crystal  case  functional  remark  result
Si$_{0.5}$Ge$_{0.5}$(100)-(2×1), with one Cl on each dimer atom  etch step Cl(g) → Cl (on its neighbour Si), with none of the surface's bonds parted (the first reaction of Cl• near the Si-Si back bond of (*GeCl)(*Si)2SiCl), near the site: one Si atom starts bonded to Si at 2.35, Ge at 2.38, Ge at 2.40, Ge at 2.40 Å, 1.22 nm² cell  r²SCAN+rVV10  its electronic state is in doubt; one random arrangement of the alloy; the etchant has already bound at the start; the saddle may be that of another motion; without the halogen atom's spin-orbit coupling  ZPE correction to E$_{TS}$ (referenced to separated reactants) 0.01 eV
Cu replacing Al at the coincidence-site interface joining the (110) face of NiAl to the N-terminated (000-1) face of wurtzite AlN  substitutional solute on the Al sublattice at 3.0 Å from the interfacial plane, 0.93 nm² per solute, 8:11 supercell matching, rotation 12.4°, in-plane strain in AlN of 3.7% and -2.7%  r2SCAN  not checked against measurements; an idealized interface, with no sites tried inside the AlN  E$_{seg}$ vs. substitutional solute in bulk NiAl (E$_{seg}$ < 0: segregation favored) -0.32 eV
wurtzite-type Al$_{0.75}$Sc$_{0.25}$N containing Hf at 6.25% of cation sites and charge-balancing cation vacancies at 2.08% of cation sites  (0001) layer under equibiaxial strain of -1%, one Al$_{32}$Sc$_{12}$Hf$_{3}$N$_{48}$ special quasi-random cell, domain-wall-free polarity inversion through the h-BN-like layered structure  r²SCAN+rVV10  not checked against measurements  switching barrier E$_{b}$ 256.4 meV per formula unit; energy difference between the reversed and initial states at fixed dopant positions 9.7 meV per formula unit; ½ΔP on switching, c-axis component 108.5 μC/cm²
amorphous Al$_{2}$O$_{3}$ bearing 7.2 OH groups per square nanometer  surface O atom (bonded to H and 2 Al, and to Hf of the adsorbate; donating an H bond to O; 1.2 Å below the adsorbate-free surface's top heavy atom) beside intact adsorbed Hf(NEtMe)4, adsorbed at an areal density of 0.45/nm²  r²SCAN on r²SCAN+rVV10 geometries  one small patch, and a learned potential made the glass; the surface is metastable, as it has a lower form; at best metastable, as a reacted form is lower  Bader effective charge of oxygen in the ground state -1.53 e; Bader charge on core-ionised O, counting the hole's positive charge -0.92 e
aqueous-phase oxidation of Ga(OH)$_{2}$(H$_{2}$O)-PH$_{2}$ (a model cluster for GaP) with H$_{2}$O$_{2}$ at the Ga-P bond  3 additional explicit water molecules, 1 M etchant, stepwise oxidation  ωB97M-V/C-PCM//B3LYP-D4  this method missed its lab check; includes the metal's uptake of water; the metal may hold too few waters  ΔG‡(TS1) relative to separated reactants (Ga–O formation + 2 H transfers, 25 °C) 29.3 kJ/mol; ΔG for forming the first intermediate, with the bond unbroken and a new non-water ligand on the metal, from the separate reactants at 25 °C -6.9 kJ/mol; Gibbs free energy of the second transition state (H transfer) relative to the separated reactants at 25 °C 62.9 kJ/mol; ΔG(separated reactants → Int2) at 25 °C, with the bond still intact and a new ligand other than water on the metal 8.0 kJ/mol
O vacancy near the amorphous La$_{2}$O$_{3}$/amorphous SiO$_{2}$ interface  layer: amorphous SiO$_{2}$, distance from interface 2: 0.1 Å, bonded atoms: 2 La + 1 Si  HISS  one site in one model; a nearby site is lower; a lower state of another sort isn't counted; includes a wider rearrangement of the stack; not converged with the cell's size; the same calculation in HSE06 missed its lab check  thermodynamic charge-state transition energy (+2/0) measured from the valence band top of amorphous La$_{2}$O$_{3}$ 3.70 eV
anatase TiO$_{2}$ (101) (bulk I41/amd, free-standing slab, 6 cation layers)  2×1 lateral cell (39 Å²), no adsorbates, 1 substitutional Hf at Ti sites, dopants in cation layer 1 from the surface  r²SCAN+rVV10  not checked against measurements  avg. effective CN of Hf 5.9; mean Hf–ligand bond length 2.050 Å; average Bader charge on the hafnium atoms 2.61 e; average change in bond vectors far from the dopants 0.01 Å
gas-phase abstraction reaction of Br atoms with SiHCl$_{3}$ to give SiCl$_{3}$ and HBr  -  PBE0-D3(BJ)//ωB97X-D3(BJ)  -  enthalpy change from reactants to products at 298 K 7.4 kJ/mol